Calculated properties

crystal & symmetry & case & theory & volume strain ε_V [%] \\
\hline
GeWO₅ & #107 & at 2 GPa & PBE & -1.525 \\
alpha-molybdenum ditelluride & - & at 1.5 GPa & rev-vdW-DF2 & -3.479 \\